Ba₂TlNbO₆ (space group #87), magnesium substituting for thallium (MgTl), substituted fraction x = 1/4; HSE06 (remark: doubtful: the cell isn't fully relaxed); calculated widest gap near the Fermi level: 3.314 eV; calculated gap between filled and empty levels: 0.000 eV; net spin moment of the cell: 1 μB; largest spin moment on one atom: 0.073 μB
TlHgGaF₆ (space group #149); optB88-vdW (remark: doubtful: it includes the strain energy of another functional's geometry); formation energy: -2.15 eV/atom
SrAuAg (space group P-6m2), (11-20) surface, 9.4 Å film; LDA; surface energy: 1.16 J/m2
hexagonal delafossite ScCuO₂; r2SCAN0; calculated widest gap near the Fermi level: 4.597 eV; calculated gap between filled and empty levels: 4.597 eV [measured: ScCuO2 (phase not stated): band gap 3.5 eV]
La₂Cu₃ZnAl₄ (space group #115), neutral aluminum monovacancy (VAl) (site 3 of 3), 30-atom host supercell; r2SCAN; mean outward shift of the defect site's first shell of neighbours: -0.141 Å; largest shift of a host atom: 0.385 Å
Cs2LiBi (space group Cmcm), As substituting for Bi, 1 in 8; LDA (remark: doubtful: it includes the strain energy of another functional's geometry); substitution energy: -0.05 eV
V₅Cr₄(110) slab (space group #139), thickness t = 18.4 Å; r2SCAN; mean distance to the nearest neighbour: 2.463 Å; distance between the film's outermost nuclei: 16.32 Å; shortest distance between two atoms: 2.436 Å
LuAlSi (space group #63), neutral lutetium-on-aluminum antisite (LuAl), 36-atom host supercell; HISS; density of states within about 0.4 eV of the Fermi level: 0.256 states/eV per atom
Zr₂NbPd(110) slab (space group #123), thickness t = 4.7 Å; r2SCAN+SOC; work function: 3.77 eV
full-Heusler HfNi2Sn (space group Fm-3m); HSE06 (remark: doubtful: it includes the strain energy of another functional's geometry); formation energy: -0.57 eV/atom
Ti₃In, (001) surface slab, film thickness ca. 10 Å, Miller–Bravais indices {10-10} in the hexagonal parent, Ga substitution at the outermost In positions; LDA; density of states within about 0.2 eV of the Fermi level: 1.186 states/eV per atom
TiNbVSn(110) slab (space group #216), thickness t = 9.1 Å; GAM (remark: doubtful: it includes the strain energy of another functional's geometry); surface energy: 2.11 J/m2
Ta₄Au, (001) surface slab, ~11 Å thick ({110} of the parent cubic lattice); r2SCAN; work function: 4.89 eV
4H-BaRuO3 (space group P63/mmc), Fe substituting for Ru, 1 in 8; r2SCAN+rVV10 (remark: doubtful: the cells may be in different spin or electronic states, so their differences needn't come from the stated change); substitution energy: -2.35 eV
Zr₂S₃ (space group #12), neutral zirconium monovacancy (VZr) (site 3 of 3), supercell of 30 atoms, under sulfur-rich conditions; AM05 (remark: doubtful: it includes the strain energy of another functional's geometry); formation energy: -0.90 eV
Ga₅N₂P₃(100) slab (space group #44), thickness t = 5.4 Å; HSEsol; calculated band gap: 1.43 eV
SnGe₃O₈ (space group #5), boron substituting for germanium (BGe) (site 2 of 2), substituted fraction x = 1/6; HSE06; calculated widest gap near the Fermi level: 2.534 eV; calculated gap between filled and empty levels: 2.094 eV; net spin moment of the cell: 1 μB; largest spin moment on one atom: 0.381 μB
Ba2Ag4BiAs3 (space group P-4m2), neutral As vacancy (4-fold site), 30-atom cell; r2SCAN; density of states within about 0.4 eV of the Fermi level: 0.270 states/eV per atom
ZrSn2SSe5 (space group Cm); r2SCAN+D3(BJ); lattice constant a: 13.97 Å; lattice constant b: 3.793 Å; lattice constant c: 9.122 Å
ScSbSeTe₂ (space group #12), neutral tellurium monovacancy (VTe) (next to 3 Sb), 30-atom cell, μi = μi(pure element); r2SCAN (remark: doubtful: it includes the strain energy of another functional's geometry); formation energy: 1.30 eV
Ca₂Ni₆Cu₃Ag (space group #44); r2SCAN; mean distance from Ag to its 6 nearest neighbours: 2.546 Å
NbWCl₈ (space group #5); LDA; density of states within about 0.4 eV of the Fermi level: 0.444 states/eV per atom
L12 TiPt3 (space group Pm-3m); mTASK; calculated band gap: 0.00 eV
Y₂VIr₃ (space group #166), neutral yttrium monovacancy (v_Y), 24-atom cell, μi = μi(pure element); r2SCAN-L (remark: doubtful: it includes the strain energy of another functional's geometry); formation energy: 2.92 eV
K₂NaIrCl₆ (space group #87), neutral hydrogen at an interstitial site (Hᵢ), 30-atom host supercell; N12; calculated widest gap near the Fermi level: 1.317 eV; calculated gap between filled and empty levels: 0.401 eV
VCr₂Mn(100) slab (space group #139), thickness t = 4.0 Å; HSE06; density of states within about 0.2 eV of the Fermi level: 0.738 states/eV per atom
CsMgBi (space group #129); HSE12s; calculated band gap: 1.05 eV
Ca₂Cu₃ZnGa₄ (space group #115), neutral gallium-on-copper antisite (GaCu) (4-fold site), 30-atom cell, μi = μi(pure element); BEEF-vdW (remark: doubtful: it includes the strain energy of another functional's geometry); formation energy: -0.21 eV
HfZrO2 (space group P321); r2SCAN; calculated band gap: 0.00 eV
Al, (101̄1) surface slab, film thickness ~11 Å; r2SCAN; calculated band gap: 0.00 eV
TaW₃S₂Se₆ (space group #187), neutral selenium-on-sulfur antisite (SeS), 48-atom cell, μi = μi(pure element); rVV10; formation energy: 0.54 eV
CoPd₂Pt (space group #160); PBEsol; lattice constant a: 2.703 Å; lattice constant c: 26.19 Å; density: 14.03 g/cm³; mean distance to the nearest neighbour: 2.607 Å; mean distance from Pt to its 12 nearest neighbours: 2.700 Å